With RPBE//r2SCAN+rVV10, we obtain for the reaction AlCH3(g) + H* → AlH(CH3)* (insertion in a surface bond) at a surface Si atom at a step's edge on H-terminated 4H-SiC(000-1) with bilayer steps (lateral cell area of 2.62 nm²) (remark: not checked against measurements) a pre-reaction adsorption energy, negative when bound of 0.03 eV and a product energy referenced to the separated reactants of -0.56 eV.
Calculations on the etch step (*Ge)2(*GeCl)GeCl + Br2(g) → (*Ge)2GeBrCl + *GeBrCl (Br2 breaking the Ge-Ge dimer bond) on (100) germanium with a 2×1 dimer reconstruction and every dimer atom singly Cl-terminated (1.28 nm² slab model) with HSE06-D3(BJ)//r2SCAN+rVV10 (remark: not checked against measurements) yield an initial-state adsorption energy Ead (negative for binding) of -0.26 eV and a relative energy of the product (separated reactants = 0) of -0.98 eV.
Calculations on the ligand transfer F* + TiCl4 → Cl* + TiFCl3, which hands Cl to a top Zr atom (originally bonded to 5 F and 3 O) on fluorinated m-ZrO2(-111), F areal density 18.0 × 10¹⁴ cm⁻² (A = 1.33 nm² per surface cell) with ωB97M-V//r2SCAN+rVV10 (remark: not checked against measurements; the starting site has a lower form; the surface is metastable, as it has a lower form) yield a binding energy of the reactant on the surface before reaction (negative if bound) of -1.12 eV, an energy of reaction from the isolated reactants to the adsorbed products, without desorption of -0.57 eV and a reaction energy with the surface in its lowest-energy configuration found, separated reactants to separated products of 0.16 eV.
Calculations on the reaction O-Mo(NtBu)2(NMe2)* + H2S → O-Mo(NtBu)2(SH)* + HNMe2 (co-reactant's ligand exchange; following O-H* + Mo(NtBu)2(NMe2)2 → O-Mo(NtBu)2(NMe2)* + HNMe2; the grafted Mo is bonded to one O of the surface) on α-cristobalite SiO2(101) terminated by 4.9 non-geminal single silanol groups per nm² (lateral cell area of 1.63 nm²) with r2SCAN+rVV10 (remark: not checked against measurements) yield a pre-reaction adsorption energy, negative when bound of -0.46 eV, an energy of the separated products relative to the separated reactants of 0.04 eV, an overall reaction energy at the best site found, separated reactants to separated products of -0.23 eV, an energy of reaction from isolated reactants to adsorbed products, before any product desorbs of -0.46 eV and a desorption energy of the volatile product of 0.50 eV.
With rev-vdW-DF2//r2SCAN+rVV10, we obtain for the etch step (*N)2GeF2 + HCl(g) → (*N)GeClF2 + *NH (HCl breaking the Ge-N back bond; once the site has reacted with 1 HF; Ge in place of the reacting Si atom; the site also has a dative bond to *NH2) on β-Si3N4(0001) surface with 6.0 NH2 groups and 6.0 NH groups per nm² (1.50 nm² slab model) (remark: not checked against measurements; a lower adsorbed state, with the proton already passed, may exist; a proton is already shared or passed in the adsorbed state) an initial-state adsorption energy Ead (negative for binding) of -0.54 eV.
Calculations on the reaction O-H* + AlEt3 → O-AlEt2* + C2H6 (first ligand exchange) on amorphous HfO2 with 6.7×10¹⁴ OH/cm² (lateral cell area of 1.19 nm²) with r2SCAN+rVV10 (remark: not checked against measurements; one patch of a glass that a learned potential made) yield a pre-reaction adsorption energy, negative when bound of -2.01 eV, an energy of the separated products relative to the separated reactants of -3.32 eV, an overall reaction energy at the best site found, separated reactants to separated products of -3.54 eV, an energy of reaction from isolated reactants to adsorbed products, before any product desorbs of -3.63 eV and a desorption energy of the volatile product of 0.32 eV.
Calculations on the etch step PF3(g) → F (on 1 Ga) + PF2 (on 1 Ga and 1 N) (PF3 breaking its P-F bond) on unpassivated GaN(10-10) surface (0.99 nm² slab model) with HSE06-D3(BJ)//r2SCAN+rVV10 (remark: not checked against measurements; the path starts from an adduct) yield an initial-state adsorption energy Ead (negative for binding) of -0.74 eV.
With RPBE//r2SCAN+rVV10, we obtain for the reaction H2S(g) → SH* + H* (dissociative adsorption) at the two atoms of one dimer (bare Si and bare Si) on clean silicon (001) surface with a 2×1 reconstruction (lateral cell area of 2.36 nm²) (remark: not checked against measurements) a pre-reaction adsorption energy, negative when bound of -0.50 eV and a product energy referenced to the separated reactants of -2.02 eV.
With rev-vdW-DF2//r2SCAN+rVV10, we obtain for the reaction BH3(g) → BH2* + H* (dissociative adsorption) at the two atoms of one dimer (bare Ge and bare Ge) on clean Si(001)-(2×1) with the top three layers replaced by Ge (lateral cell area of 2.36 nm²) (remark: not checked against measurements) a pre-reaction adsorption energy, negative when bound of -1.16 eV and a product energy referenced to the separated reactants of -1.16 eV.
Calculations on the ligand transfer F* + BCl3 → Cl* + BFCl2, which hands Cl to a top Ca atom (originally bonded to 7 F) on CaF2 (111) (A = 1.52 nm² per surface cell) with HSE06-D3(BJ)//r2SCAN+rVV10 (remark: not checked against measurements) yield a binding energy of the reactant on the surface before reaction (negative if bound) of -1.46 eV, a ΔE (separated reactants → separated products) of -0.87 eV, an energy of reaction from the isolated reactants to the adsorbed products, without desorption of -1.22 eV and an energy to desorb the gaseous product of 0.36 eV.
Calculations on the reaction O-H* + Hf(NMe2)4 → O-Hf(NMe2)3* + HNMe2 (first ligand exchange) on GaAs(110), outermost Ga atoms each bonded to one OH, outermost As atoms each bonded to one H (lateral cell area of 1.35 nm²) with RPBE//r2SCAN+rVV10 (remark: not checked against measurements) yield a pre-reaction adsorption energy, negative when bound of 0.85 eV, an energy of the separated products relative to the separated reactants of -0.20 eV, an energy of reaction from isolated reactants to adsorbed products, before any product desorbs of 0.10 eV and a desorption energy of the volatile product of -0.30 eV.
Calculations on the reaction O-H* + Hf(NEtMe)4 → O-Hf(NEtMe)3* + HNEtMe (first ligand exchange) on hydroxylated bixbyite In2O3(111) with 3.4 bridging OH/nm² (lateral cell area of 1.78 nm²) with r2SCAN+rVV10 (remark: not checked against measurements) yield a pre-reaction adsorption energy, negative when bound of -2.02 eV, an energy of the separated products relative to the separated reactants of -0.92 eV, an overall reaction energy at the best site found, separated reactants to separated products of -2.37 eV, an energy of reaction from isolated reactants to adsorbed products, before any product desorbs of -2.10 eV and a desorption energy of the volatile product of 1.17 eV.
With r2SCAN+rVV10, we obtain for the reaction GeH4(g) → GeH3* + H* (dissociative adsorption; GeH3 goes to the Ga atom and H to the Si atom) at the two atoms of one dimer (bare Si and bare Ga) on clean Si(001)-2×1 (2.36 nm² cell) (remark: not checked against measurements) a pre-reaction adsorption energy, negative when bound of -0.40 eV and a product energy referenced to the separated reactants of -1.62 eV.
With HSE06-D3(BJ)//r2SCAN+rVV10, we obtain for the ligand transfer O* + Hacac → O-H* + acac*, which hands acac to a top Zn atom (originally bonded to 3 O) on clean (10-10) facet of wurtzite-structure ZnO (A = 1.34 nm² per surface cell) (remark: not checked against measurements) a binding energy of the reactant on the surface before reaction (negative if bound) of -1.43 eV, an energy of reaction, separated reactants to product of -2.00 eV and a reaction energy (from the separated reactants to the product, in the surface's lowest form found) of -2.34 eV.
With r2SCAN+rVV10, we obtain for the reaction PH3(g) → PH2* + H* (dissociative adsorption) at the two atoms of one dimer (bare Si and bare Si) on clean Si0.25Ge0.75(001)-(2×1) surface of a layer commensurate with the silicon lattice (−3.0% in-plane strain) (lateral cell area of 2.36 nm²) (remark: not checked against measurements; one random arrangement of the alloy) a pre-reaction adsorption energy, negative when bound of -1.22 eV and a product energy referenced to the separated reactants of -2.30 eV.